First-principles data

* Co at the coincidence interface of Cu(111) with two sheets of 2H-MoS2, most stable site, one solute atom per 1.04 nm², matched at 19:12 surface cells, rotated by 6.6°, MoS2 strained by -0.2% and -0.2%: r²SCAN+rVV10 (remark: an idealized interface, with no sites tried inside the MoS2) closest Co-S separation at the solute atom 2.15 Å, closest Co-Cu separation at the solute atom 2.69 Å, closest Co-Mo separation at the solute atom 2.70 Å, net Bader charge of the Co solute 0.28 e, local magnetic moment of the Co solute from Hirshfeld analysis 0.00 Bohr magnetons, Voronoi volume VV of solute Co 12.3 Å³